YCrB4 (Pbam), (041) surface | DFT-r2SCAN | surface energy σ: 2.59 J m⁻²
tetragonal RuNbO4 (100) surface (I41md) | DFT-r2SCAN | surface energy σ: 1.08 J m⁻²
orthorhombic ErIrGe (210) surface (Pnma) | DFT-r2SCAN | surface energy σ: 1.42 J m⁻²
La2Al2Ge3 (C2/m), (10-1) surface | r²SCAN+rVV10 | surface energy σ: 0.89 J m⁻²
monoclinic SnNbO4 (401) surface (Cm) | DFT-r2SCAN | surface energy σ: 0.72 J m⁻²
tetragonal MnFeAl4 (110) surface (P4/mmm) | DFT-r2SCAN | surface energy σ: 1.47 J m⁻²
monoclinic Zr2NiGa3 (31-1) surface (Cm), NSP calculation | DFT-r2SCAN | surface energy σ: 1.66 J m⁻²
orthorhombic La2NiSb (001) surface (Pnma) | DFT-r2SCAN | surface energy σ: 0.84 J m⁻²
orthorhombic NaPd2AuSi2 (010) surface (Imma) | DFT-r2SCAN | surface energy σ: 0.79 J m⁻²
orthorhombic Sc3HfSi8 (001) surface (Pmm2) | DFT-r2SCAN | surface energy σ: 1.59 J m⁻²
Fe7C3 (P63mc), (10-12) surface | DFT-r2SCAN | surface energy σ: 2.05 J m⁻²
orthorhombic Mg2HgTe3 (100) surface (Imm2) | DFT-r2SCAN | surface energy σ: 0.30 J m⁻²